First-principles data

C1 N2 Ta1 Zr2 (Imm2, No. 44) by HSE06 -> density of states within about 0.2 eV of the Fermi energy 0.250 states/eV per atom
Co2 Cu1 Ti2 (Immm, No. 71), at the lattice parameters of Ti2Co2Al by r2SCAN -> density of states within about 0.2 eV of the Fermi energy 1.029 states/eV per atom
Ir2 Ta1 (Cmcm, No. 63) by PBEsol+SOC -> density of states within about 0.2 eV of the Fermi energy 0.753 states/eV per atom
SrCaPt2Ga2 (P-3m1) by r2SCAN -> density of states within about 0.2 eV of the Fermi energy 0.553 states/eV per atom, unscreened plasma energy averaged over polarisation directions 5.517 eV, Drude plasma frequency for light polarized in the basal plane 6.415 eV, ħω_p,c 3.002 eV, directionally averaged resistivity–mean free path product 12.48 10⁻¹⁶ Ω m², in-plane ρ0 × λ (⊥ c) 9.610 10⁻¹⁶ Ω m²